DFT results

1. a-InGaO (In:Ga = 1:2), In atom (bonded to 6 O at 2.06 to 2.28 Å), quenched sample no. 5, free of defects: HSE06 on r2SCAN geometries (remark: such values missed their lab check, which had only other elements; a learned potential made the glass) ¹¹⁵In C_Q -196 MHz
2. amorphous phase of In-Ga-Zn-O with 2:1:3 cation stoichiometry, In atom (bonded to 5 O; 3.75 Å from the defect) at an O vacancy (charge 0; the missing O was bonded to 1 In and 3 Zn; nearest metals In at 1.4 Å, Zn at 1.9 Å, Zn at 2.0 Å, Zn at 2.2 Å and Zn at 3.2 Å): LAK on r2SCAN geometries (remark: such values missed their lab check, which had only other elements; a learned potential made the glass; the sign means little, as η is near 1) ¹¹⁵In C_Q -145 MHz
3. a-InGaZnO4 model prepared by cooling at 3 K/ps, In atom (bonded to 6 O; 3.06 Å from the defect) at interstitial H (charge +1; as a hydroxyl; nearest metals Ga at 2.4 Å, Zn at 2.5 Å, In at 2.6 Å, In at 3.1 Å and Zn at 3.1 Å): r²SCAN (remark: such values missed their lab check, which had only other elements; a learned potential made the glass) ¹¹⁵In C_Q -175 MHz, EFG asymmetry parameter η 0.10
4. amorphous In-Ga-Zn oxide (In:Ga:Zn = 3:2:1), In atom (bonded to 4 O at 2.04 to 2.13 Å), defect-free, quenched sample 5: HSE06 on r2SCAN geometries (remark: such values missed their lab check, which had only other elements; a learned potential made the glass) ¹¹⁵In C_Q 277 MHz
5. amorphous In-Ga-Zn oxide (In:Ga:Zn = 3:1:1), In atom (bonded to 4 O at 2.06 to 2.11 Å), defect-free, quenched sample 8: HSE06 on r2SCAN geometries (remark: such values missed their lab check, which had only other elements; a learned potential made the glass) ¹¹⁵In C_Q -115 MHz
6. a-InZnO (In:Zn = 5:1), In atom (bonded to 6 O at 2.11 to 2.28 Å), quenched sample no. 6, free of defects: r²SCAN (remark: such values missed their lab check, which had only other elements; a learned potential made the glass) ¹¹⁵In C_Q 178 MHz, EFG asymmetry parameter η 0.73
7. amorphous phase of In-Ga-Zn-O with 10:1:1 cation stoichiometry, In atom (bonded to 6 O; 3.87 Å from the defect) at an O vacancy with one H 3.6 Å away (charge -1; as H on metal; the missing O was bonded to 3 In and 1 Zn; the metals nearest to the vacant site are In at 1.7 Å, In at 2.0 Å, In at 2.3 Å, In at 3.5 Å and In at 3.9 Å): HSE06 on r2SCAN geometries (remark: such values missed their lab check, which had only other elements; a learned potential made the glass; it may ionize in a larger cell; metals trap two of the electrons, and in HSE06 such forms are almost never as stable as charge +1) ¹¹⁵In C_Q -245 MHz
8. amorphous phase of In-Ga-Zn-O with 3:1:2 cation stoichiometry, In atom (bonded to 6 O; 3.22 Å from the defect) at an O vacancy with one H 3.3 Å away (charge -1; as H on metal; the missing O was bonded to 3 In and 1 Zn; the metals nearest to the vacant site are In at 1.7 Å, In at 2.1 Å, In at 2.5 Å, In at 2.7 Å and Zn at 3.7 Å): LAK on r2SCAN geometries (remark: such values missed their lab check, which had only other elements; a learned potential made the glass; it may ionize in a larger cell; metals trap two of the electrons, and in HSE06 such forms are almost never as stable as charge +1) ¹¹⁵In C_Q 173 MHz
9. a-InZnO (In:Zn = 2:1), In atom (bonded to 5 O at 2.04 to 2.15 Å), quenched sample no. 8, free of defects: HSE06 on r2SCAN geometries (remark: such values missed their lab check, which had only other elements; a learned potential made the glass) ¹¹⁵In C_Q 236 MHz
10. amorphous phase of In-Ga-Zn-O with 5:1:6 cation stoichiometry, In atom (bonded to 5 O at 2.06 to 2.43 Å), quenched sample no. 7, free of defects: r²SCAN (remark: such values missed their lab check, which had only other elements; a learned potential made the glass) ¹¹⁵In C_Q 77 MHz, EFG asymmetry parameter η 0.83
11. amorphous In-Ga oxide (In:Ga = 1:5), In atom (bonded to 5 O at 2.10 to 2.40 Å), defect-free, quenched sample 4: HSE06 on r2SCAN geometries (remark: such values missed their lab check, which had only other elements; a learned potential made the glass) ¹¹⁵In C_Q 217 MHz
12. amorphous In-Zn oxide (In:Zn = 1:2), In atom (bonded to 5 O; 3.37 Å from the defect) at interstitial H (charge +1; as a hydroxyl; nearest metals Zn at 2.5 Å, Zn at 2.5 Å, Zn at 2.7 Å, Zn at 2.7 Å and In at 2.8 Å): r²SCAN (remark: such values missed their lab check, which had only other elements; a learned potential made the glass) ¹¹⁵In C_Q 241 MHz, EFG asymmetry parameter η 0.20